| Formula | Space group | Functional | Result |
|---|---|---|---|
| MnGa3 | Pnma | r2SCAN | N_3d(EF) of Mn in states/(eV·Mn atom) 0.69; N_4s(EF) of Ga in states/(eV·Ga atom) 0.033; N_4p(EF) of Ga in states/(eV·Ga atom) 0.16 |
| SrNiGa | P4/nmm, #129 | r2SCAN | N_4d(EF) of Sr in states/(eV·Sr atom) 0.61; N_3d(EF) of Ni in states/(eV·Ni atom) 0.63; N_4s(EF) of Ga in states/(eV·Ga atom) 0.038; N_4p(EF) of Ga in states/(eV·Ga atom) 0.67 |
| LaMg₉Rh₂ | I4₁/amd, #141 | r2SCAN | N_5d(EF) of La in states/(eV·La atom) 1.49; N_4f(EF) of La in states/(eV·La atom) 0.10; N_4d(EF) of Rh in states/(eV·Rh atom) 0.39 |
| infinite-layer LaNiO₂ | - | r²SCAN+U | N_5d(EF) of La in states/(eV·La atom) 0.035; N_4f(EF) of La in states/(eV·La atom) 0.006; N_3d(EF) of Ni in states/(eV·Ni atom) 0.35; N_2p(EF) of O in states/(eV·O atom) 0.006 |
| ZrCo₂Zn | Fm-3m, #225 | r2SCAN | N_4d(EF) of Zr in states/(eV·Zr atom) 0.38; N_3d(EF) of Co in states/(eV·Co atom) 0.38; N_3d(EF) of Zn in states/(eV·Zn atom) 0.015 |
| Li₈AuIn₂ | R-3m, #166 | r2SCAN | N_5d(EF) of Au in states/(eV·Au atom) 0.030; N_5s(EF) of In in states/(eV·In atom) 0.068; N_5p(EF) of In in states/(eV·In atom) 0.79 |
| Hf₂NiSi₃ | Fmmm, #69 | r2SCAN | N_5d(EF) of Hf in states/(eV·Hf atom) 0.31; N_3d(EF) of Ni in states/(eV·Ni atom) 0.16; N_3p(EF) of Si in states/(eV·Si atom) 0.054 |
| MnCrN₂ | P6₃/mmc, #194 | r2SCAN | N_3d(EF) of Mn in states/(eV·Mn atom) 0.24; N_3d(EF) of Cr in states/(eV·Cr atom) 0.44; N_2p(EF) of N in states/(eV·N atom) 0.11 |
| La₂InSn₂ | P4/mbm, #127 | r2SCAN | N_5d(EF) of La in states/(eV·La atom) 0.66; N_4f(EF) of La in states/(eV·La atom) 0.092; N_5s(EF) of In in states/(eV·In atom) 0.26; N_5p(EF) of In in states/(eV·In atom) 0.25; N_5s(EF) of Sn in states/(eV·Sn atom) 0.047; N_5p(EF) of Sn in states/(eV·Sn atom) 0.27 |
| ScZr₂Fe | Imm2, #44 | r2SCAN | N_3d(EF) of Sc in states/(eV·Sc atom) 0.58; N_4d(EF) of Zr in states/(eV·Zr atom) 0.63; N_3d(EF) of Fe in states/(eV·Fe atom) 0.44 |
| HfGa3 | Pm-3m | r2SCAN | N_5d(EF) of Hf in states/(eV·Hf atom) 0.42; N_4s(EF) of Ga in states/(eV·Ga atom) 0.099; N_4p(EF) of Ga in states/(eV·Ga atom) 0.18 |
| Y₃ZrNi₈ | R3m, #160 | r2SCAN | N_4d(EF) of Y in states/(eV·Y atom) 0.42; N_4d(EF) of Zr in states/(eV·Zr atom) 0.69; N_3d(EF) of Ni in states/(eV·Ni atom) 0.38 |
| Ti₄NbTe₈ | C2/m, #12 | r²SCAN+rVV10 | N_3d(EF) of Ti in states/(eV·Ti atom) 0.64; N_4d(EF) of Nb in states/(eV·Nb atom) 1.32; N_5s(EF) of Te in states/(eV·Te atom) 0.005; N_5p(EF) of Te in states/(eV·Te atom) 0.098 |
| BaNi₅P₃ | Cmcm, #63 | r2SCAN | N_5d(EF) of Ba in states/(eV·Ba atom) 0.28; N_3d(EF) of Ni in states/(eV·Ni atom) 0.63; N_3p(EF) of P in states/(eV·P atom) 0.38 |
| MgIrSn | Pnma, #62 | r2SCAN | N_5d(EF) of Ir in states/(eV·Ir atom) 0.44; N_5s(EF) of Sn in states/(eV·Sn atom) 0.053; N_5p(EF) of Sn in states/(eV·Sn atom) 0.39 |
| Mg₂PdSi₂ | P4/mbm, #127 | r2SCAN | N_4d(EF) of Pd in states/(eV·Pd atom) 0.19; N_3p(EF) of Si in states/(eV·Si atom) 0.28 |